First-principles data

According to r2SCAN+rVV10, the (110) facet of TiIr<sub>2</sub>In in P4/mmm, tetragonal (slab thickness = 8.4 Å) has an average DOS within approximately ±0.2 eV of the Fermi level of 0.625 states/eV per atom.